{"compound": "AlN (aluminium nitride)", "space_group": "P63mc, No. 186", "system": "wurtzite-type, compressed along [2-1-10] with transverse and shear stresses relaxed to zero", "method": "r2SCAN", "remark": "past the first instability in r2SCAN", "distance between the Al-N neighbours that the load stretches most (at 28% compressive strain) [Å]": 1.820, "distance between the Al-N neighbours that the load stretches most (at 29% compressive strain) [Å]": 1.821, "distance between the Al-N neighbours that the load stretches most (at 29.5% compressive strain) [Å]": 1.827, "distance between the Al-N neighbours that the load stretches most (at 30% compressive strain) [Å]": 1.833}
{"compound": "GaN (gallium mononitride)", "space_group": "P63mc, No. 186", "system": "ordered alloy formed by replacing 1 out of every 4 Ga atoms with Al, WZ, Ga3AlN4 cell, P3m1, net charge 0, full Al (0001) planes, pure shear on the (10-10)[-12-10] slip system, other σij relaxed", "method": "r2SCAN", "distance between the Al-N neighbours that the load stretches most (at 0% shear strain) [Å]": 1.915, "distance between the Al-N neighbours that the load stretches most (at 1.4% shear strain) [Å]": 1.918, "distance between the Al-N neighbours that the load stretches most (at 3.5% shear strain) [Å]": 1.924, "distance between the Al-N neighbours that the load stretches most (at 7% shear strain) [Å]": 1.933, "distance between the Al-N neighbours that the load stretches most (at 10.5% shear strain) [Å]": 1.942, "distance between the Al-N neighbours that the load stretches most (at 14% shear strain) [Å]": 1.952}